formula, case, method, minimum Wiberg bond order between La and a carboxyl O of the ligand, largest Wiberg bond index between La and a carboxyl O of the ligand, smallest WBI between La and a coordinated water molecule, largest Wiberg index between lanthanum and any aqua ligand
monocation [La(C₆H₆O₇)(H₂O)₇]⁺ in water solution, "capped square antiprismatic, singlet, ligand bound by 2 carboxyl O, protonated at alcohol O and carboxyl O; ligand, in any protonation state: citrate", ωB97M-V/SMD//B3LYP-D4 with no outer waters, 0.31, 0.33, 0.18, 0.25